CaRu2S6 (P-31m) by MACE-MPA-0 (machine-learned potential) -> bulk modulus K 72 GPa